Calculated properties

When HgCd4SeTe4 in R3m is calculated with DFT-LDA, the volume is 32 Å³/atom.